H-elimination step cyclo[CH2CH2CH2CH2CH]* → cyclo[CH2CH2CH2CHCH]* + H* on an Ir(111) slab; harmonic transition-state theory on r2SCAN+rVV10//rev-vdW-DF2 (remark: the same calculation in rev-vdW-DF2 missed its lab check on barriers); log10 of the forward rate constant in s⁻¹ at 200 °C: 10.8; log10 of the forward rate constant in s⁻¹ at 300 °C: 11.2; log10 of the forward rate constant in s⁻¹ at 400 °C: 11.5; base-10 logarithm of the per-site reverse rate constant in s⁻¹ at 300 °C and unit coverages: 6.1
loss of one O atom from adsorbed HCHO to the surface, forming CH2* and O*, on Si-terminated MoSi2(112) in the tetragonal phase; harmonic transition-state theory on RPBE//rev-vdW-DF2 (remark: the surface itself rearranges); log10 of the forward rate constant in s⁻¹ at 200 °C: 3.7; log10 of the forward rate constant in s⁻¹ at 300 °C: 5.4; log10 of the forward rate constant in s⁻¹ at 400 °C: 6.6; base-10 logarithm of the per-site reverse rate constant in s⁻¹ at 300 °C and unit coverages: -0.8; log₁₀ of the surface reaction probability per collision from the gas phase at 300 °C: -2.3
cleavage of chlorine from surface-bound CH3Cl, with CH3 and Cl both staying adsorbed, on CoSi2(111) terminated by silicon; harmonic transition-state theory on r2SCAN+rVV10//rev-vdW-DF2 (remark: the same calculation in rev-vdW-DF2 missed its lab check on barriers); log10 of the forward rate constant in s⁻¹ at 200 °C: 1.5; log10 of the forward rate constant in s⁻¹ at 300 °C: 3.3; log10 of the forward rate constant in s⁻¹ at 400 °C: 4.5; base-10 logarithm of the per-site reverse rate constant in s⁻¹ at 300 °C and unit coverages: -10.4; log₁₀ of the surface reaction probability per collision from the gas phase at 300 °C: -8.6
surface reaction MoOF2_ads → MoF2_ads + O_ads on single-crystal Mo(110); harmonic transition-state theory on rev-vdW-DF2 (remark: this method missed its lab check on barriers; the saddle has no imaginary mode on a rigid slab; the barrier may be too low, as DFT didn't follow the whole path); log10 of the forward rate constant in s⁻¹ at 200 °C: 9.9; log10 of the forward rate constant in s⁻¹ at 300 °C: 10.3; log10 of the forward rate constant in s⁻¹ at 400 °C: 10.6; base-10 logarithm of the per-site reverse rate constant in s⁻¹ at 300 °C and unit coverages: 4.7
elementary step Ru(cyclo[CCHCHCHCHCH])(ads) → Ru(ads) + cyclo[CCHCHCHCHCH](ads) on the Ru(10-15) surface; harmonic transition-state theory on RPBE//rev-vdW-DF2 (remark: no saddle, and the path may rise further); log10 of the forward rate constant in s⁻¹ at 200 °C: 9.1; log10 of the forward rate constant in s⁻¹ at 300 °C: 9.7; log10 of the forward rate constant in s⁻¹ at 400 °C: 10.1; base-10 logarithm of the per-site reverse rate constant in s⁻¹ at 300 °C and unit coverages: 10.5
surface reaction O3_ads → O2_ads + O_ads on single-crystal Rh(211); harmonic transition-state theory on r2SCAN+rVV10//rev-vdW-DF2 (remark: the same calculation in rev-vdW-DF2 missed its lab check on barriers; it probably has a faster way to split; no saddle, as the path falls straight to the products; the slab's lower magnetic state isn't used); log10 of the forward rate constant in s⁻¹ at 200 °C: 13.0; log10 of the forward rate constant in s⁻¹ at 300 °C: 13.1; log10 of the forward rate constant in s⁻¹ at 400 °C: 12.9; base-10 logarithm of the per-site reverse rate constant in s⁻¹ at 300 °C and unit coverages: -11.6; log₁₀ of the surface reaction probability per collision from the gas phase at 300 °C: 0.0
loss of a C atom from CCC* to the Al/Ni-terminated NiAl(110) surface, leaving C2* + C*; harmonic transition-state theory on optB88-vdW//rev-vdW-DF2 (remark: the same calculation in rev-vdW-DF2 missed its lab check on barriers); log10 of the forward rate constant in s⁻¹ at 200 °C: 0.3; log10 of the forward rate constant in s⁻¹ at 300 °C: 2.5; log10 of the forward rate constant in s⁻¹ at 400 °C: 4.1; base-10 logarithm of the per-site reverse rate constant in s⁻¹ at 300 °C and unit coverages: -1.2
the reaction Ti(N(CH3)2)2Cl* → Ti(N(CH3)2)Cl* + N(CH3)2* on Si-terminated C49-TiSi2(021) (axes a < c < b); harmonic transition-state theory on RPBE//rev-vdW-DF2; log10 of the forward rate constant in s⁻¹ at 200 °C: 12.8; log10 of the forward rate constant in s⁻¹ at 300 °C: 12.9; log10 of the forward rate constant in s⁻¹ at 400 °C: 12.9; base-10 logarithm of the per-site reverse rate constant in s⁻¹ at 300 °C and unit coverages: 9.0
the reaction Ti(CH3CH(CH3)O)2(NH2)* → Ti(CH3CH(CH3)O)2* + NH2* on N/Ti-terminated TiN(100); harmonic transition-state theory on r2SCAN+rVV10//rev-vdW-DF2 (remark: the same calculation in rev-vdW-DF2 missed its lab check on barriers); log10 of the forward rate constant in s⁻¹ at 200 °C: -1.0; log10 of the forward rate constant in s⁻¹ at 300 °C: 1.4; log10 of the forward rate constant in s⁻¹ at 400 °C: 3.1; base-10 logarithm of the per-site reverse rate constant in s⁻¹ at 300 °C and unit coverages: 9.9
the reaction Mo((CH3)3CN)2(NH)* → Mo((CH3)3CN)2* + NH* on Mo/N-terminated β-Mo2N(001); harmonic transition-state theory on rev-vdW-DF2 (remark: this method missed its lab check on barriers); log10 of the forward rate constant in s⁻¹ at 200 °C: 1.9; log10 of the forward rate constant in s⁻¹ at 300 °C: 3.9; log10 of the forward rate constant in s⁻¹ at 400 °C: 5.3
the reaction Al(C2H5)Cl* → Al(C2H5)* + Cl* on Al/Sc-terminated Al3Sc(111); harmonic transition-state theory on rev-vdW-DF2 (remark: this method missed its lab check on barriers); log10 of the forward rate constant in s⁻¹ at 200 °C: 10.5; log10 of the forward rate constant in s⁻¹ at 300 °C: 10.9; log10 of the forward rate constant in s⁻¹ at 400 °C: 11.2; base-10 logarithm of the per-site reverse rate constant in s⁻¹ at 300 °C and unit coverages: 11.2
cleavage of hydrogen from surface-bound CH3CH2CH2, with CH3CHCH2 and H both staying adsorbed, on NiSi2(111) terminated by silicon; harmonic transition-state theory on r2SCAN+rVV10//rev-vdW-DF2 (remark: the same calculation in rev-vdW-DF2 missed its lab check on barriers); log10 of the forward rate constant in s⁻¹ at 200 °C: -3.2; log10 of the forward rate constant in s⁻¹ at 300 °C: -0.4; log10 of the forward rate constant in s⁻¹ at 400 °C: 1.6; base-10 logarithm of the per-site reverse rate constant in s⁻¹ at 300 °C and unit coverages: 4.0